With r2SCAN-D4//ωB97X-D3(BJ), we obtain for the gas-phase ligand exchange Ta((CH3)3CN)(N(CH3)2)3 + SiH2Cl2 → Ta((CH3)3CN)(N(CH3)2)2Cl + SiH2ClN(CH3)2 (remark: not checked against measurements) a 298 K enthalpy of the transition structure for elementary step 1 of 2 on the singlet PES relative to infinitely separated reactants of -14.5 kJ mol⁻¹.